Calculated properties

Cs2LiRuI6 (P-3m1) | r²SCAN+rVV10 shifted to the HSE06 gap | RI at 589 nm (polarization ⊥ c): 2.28 | refractive index along the c axis at 589 nm: 2.33